DFT results

1. F at the Σ11 (113)[1-10] symmetric tilt grain boundary in fcc Ir, areal solute density 1.17 atoms/nm²: GGA-PBEsol (remark: the same calculation in r2SCAN missed its lab check) segregation energy from its most stable site in bulk Ir (negative if bound) (most stable site) -1.09 eV